DFT results

fluorinated α-phase Al2O3(0001) with 15.3 F per square nanometre, reaction Al* + 3 F* + 2 SiH4(g) → Al vacancy + AlH2F(g) + 2 SiH3F(g) at a top Al atom (originally bonded to 3 O and 3 F), periodic surface cell, 1.37 nm² in area by rev-vdW-DF2//r2SCAN+rVV10 (remark: r2SCAN+rVV10 missed its lab check on which materials etch) -> overall reaction energy per atom removed 5.09 eV
(100) surface of HfF4 with one extra HfF4 unit, reaction Hf* + 4 F* + C2H6(g) → HfF3(C2H5)(g) + HF(g) at the added Hf atom (originally bonded to 6 F), periodic surface cell, 1.52 nm² in area by HSE06-D3(BJ)//r2SCAN+rVV10 (remark: r2SCAN+rVV10 missed its lab check on which materials etch) -> overall reaction energy per atom removed 3.92 eV
five-coordinate site of α-AlF3(01-12), reaction Al* + 3 F* + H(Me2amd)(g) → Al vacancy + AlF2(Me2amd)(g) + HF(g) (Me2amd = N,N'-dimethylacetamidinate) at a top Al atom (originally bonded to 5 F), periodic surface cell, 1.92 nm² in area by RPBE//r2SCAN+rVV10 (remark: r2SCAN+rVV10 missed its lab check on which materials etch) -> overall reaction energy per atom removed 2.98 eV
bulk ZrF4 (space group C2/c), etch reaction ZrF4(s) + 4 H2(g) → ZrH4(g) + 4 HF(g) by ωB97M-V//r2SCAN+rVV10 (remark: only r2SCAN+rVV10 has a lab check's verdict) -> overall reaction energy per atom removed 11.80 eV